[r2SCAN] GdNi2Ga in Pnma: density = 8.86 g/cm³, energy above competing phases = 42 meV/atom, cohesive energy = 4.52 eV/atom, states at Fermi level = 0.59 per eV per atom
[r2SCAN] D019 Fe3Ge, (11-20) facet: work function = 4.2 eV
[r2SCAN] Ti5VC5 in C2/m: volume = 11 Å³ per atom
[HSE06] Ca2MnGe2O7 in P-42_1m: magnetic moment = 0.0 μB per atom
[PBEsol] Ta4W in I4/m, (210) surface: surface energy = 2.9 J/m²
[the study of a defect in DD-RSH-CAM (with r2SCAN+rVV10's lattice and size correction)] AgGa2AsSe2 in I-4m2, Vac_Se: defect's acceptor level by DD-RSH-CAM, above the valence-band top = 0.94 eV, distance of the anion vacancy's deepest level from a band edge, by DD-RSH-CAM = 0.20 eV, defect's donor level by DD-RSH-CAM, below the conduction-band bottom = 1.09 eV
[r2SCAN+D4] Ge2SeS in P21/m: volume = 23 Å³ per atom
[HSE06] Li2CeN2 in P-3m1: formation energy = -1.0 eV per atom
[r2SCAN+rVV10] LiYGe in F-43m: magnetic moment = 0.0 μB per atom
[r2SCAN] Zr3Al3C5 in P6_3/mmc, C_i: binding energy of one added C atom = -3.56 eV, volume that one added C atom takes up = 11.8 Å³, change of the cell's net moment with one C atom added = 0.00 μB
[r2SCAN] In2V2O7 in C2/m, (20-1) surface: surface energy = 0.9 J/m²
[HSE06] Nd2O2(O2) in C2/m (remark: without LO-TO splitting): highest zone-center phonon = 945 cm⁻¹
[r2SCAN] UCoSn in P-62m: theoretical band gap = 0.0 eV; vs experiment: band gap 0 eV (ZrNiAl type, a metal, no gap)
[r2SCAN] Li2Mg6Cu in P-3m1: theoretical band gap = 0.0 eV
[r2SCAN+rVV10] CuMnInSe3 in C2221: mean surface energy of the equilibrium shape = 0.60 J/m², share of the equilibrium shape on its main form of face = 35 %, flatness of the equilibrium shape = 1.07, elongation of the equilibrium shape = 1.05, sphericity of the equilibrium shape = 0.91, formation energy of a 5 nm particle = -0.537 eV per atom
[B3LYP] Ba7NiTa16O48 in C2, no spin: theoretical band gap = 3.9 eV
[r2SCAN+D4] TiXe15N16H16O48F32 in Cm (remark: the magnetic order is undecided): largest atomic moment = 0.15 μB, magnetisation = 0.01 T, size of the spin polarisation at Fermi level = 22 %
[r2SCAN+U] BaCaMoF7 in P2_1/c: theoretical band gap = 5.0 eV
[r2SCAN] LuAg4 in I4/m, (121) facet: surface energy = 1.2 J/m²
[r2SCAN+rVV10] CuAl3As2Se2 in P-4m2: formation energy = -0.7 eV per atom
[r2SCAN] Sc5CO5 in C2/m: bulk modulus = 171 GPa
[r2SCAN] beta-CoO2H: formation energy = -1.2 eV per atom
[r2SCAN] Pt3Ge in I4/mcm: magnetic moment = 0.0 μB per atom
[r2SCAN+rVV10] BaCa2Pt in Cmcm: formation energy = -0.6 eV per atom
[r2SCAN] Ti3NbN2 in Cmcm: volume = 13 Å³ per atom
[r2SCAN+U] Ba16ZnSc7Mo8O48 in I4mm: largest atomic moment = 0.55 μB, magnetisation = 0.07 T, lead of parallel spins over the best other order = 2.7 meV per magnetic atom
[r2SCAN] CaNi5Si3 in Cmcm, (001) facet (remark: on (001), C next to Ca and Ni, O to Ca, Ni and Si): barrier to splitting adsorbed CO in r2SCAN = 2.03 eV, transition-state energy for splitting CO in r2SCAN = -0.26 eV
[PBE0] Cr8Hf7MoF48 in I4/mmm: volume = 17 Å³ per atom
[PBEsol] Hg4CdSe5 in I-4m2: shear modulus = 15 GPa, Young's modulus = 40 GPa
[r2SCAN] GdB2O4(OH) in P2_1/c: density = 3.98 g/cm³, energy above competing phases = 107 meV/atom, cohesive energy = 6.30 eV/atom
[TASK] LaGeBO5 stillwellite in P3_1: theoretical excess of the least direct gap over the band gap in TASK = 0.02 eV
[r2SCAN+rVV10] KC3O4N3 in C2/c: volume = 13 Å³ per atom